rutile vanadium dioxide [P4<sub>2</sub>/mnm] was studied in DFT (PBEsol), where its density of states within about 0.2 eV of the Fermi level equals 0.502 states/eV per atom, its spin polarisation near the Fermi level equals 82.01 % and its largest spin moment on one atom equals 0.794 μB.